Computed values

Within PET-OMAD-S (machine-learned potential), YScZn2Ga2 (P-3m1) is found to have an incompressibility of 81 GPa.
tetragonal Ru$_2$CaBGe$_2$ (P4/mmm) was studied in PET-OMAD-S (machine-learned potential), where its incompressibility equals 140 GPa.
Within PET-OMat-S (machine-learned potential), orthorhombic AlGa$_3$P$_2$Sb$_2$ (Amm2) is found to have an incompressibility of 57 GPa.
monoclinic calcium silver oxide CaAgO$_2$ (C2/m) was studied in DFT (PBEsol), where its incompressibility equals 104 GPa.
orthorhombic yttrium indate (Pnma) was studied in DFT (PBEsol), where its incompressibility equals 157 GPa.
Within DFT (PBEsol), Ba2AlAu (Amm2) is found to have an incompressibility of 29 GPa.
cubic Cs$_3$OI (Pm$\bar{3}$m) was studied in DFT-LDA, where its incompressibility equals 21 GPa.
Within PET-OMat-S (machine-learned potential), orthorhombic SnCdCu$_2$Se$_2$Te$_2$ (Fmm2) is found to have an incompressibility of 48 GPa.